Computed values

We ran optB88-vdW on Nb2SiC in P4/mmm and found that its calculated bandgap is 0.00 eV. When ordered Ta₀.₅Nb₀.₅N in #187 is calculated with DFT-PBE, the lowest optical-branch frequency at the BZ center (negative for an imaginary mode) is 175.5 cm^-1.